DFT results

hexagonal Zr2Lu3Sc (space group P-62m, #189)
functional: DFT (PBEsol)
lowest zone-centre optic mode frequency (negative when imaginary): 78.44 cm^-1

orthorhombic Y2SeO5 (space group Aem2, #39)
functional: SevenNet-l3i5+D3(BJ) (machine-learned potential)
lowest zone-centre optic mode frequency (negative when imaginary): -91.93 cm^-1

hexagonal AlNbTi (space group P6_3/mmc, #194)
functional: DFT (PBEsol)
lowest zone-centre optic mode frequency (negative when imaginary): 116.6 cm^-1

1T-TaS2 (space group P-3m1, #164)
functional: rVV10
lowest zone-centre optic mode frequency (negative when imaginary): 205.0 cm^-1